RbKTl2Br4 in P2/m by LDA (remark: doubtful) => harmonic mean of the directional hole effective masses 0.885 m_e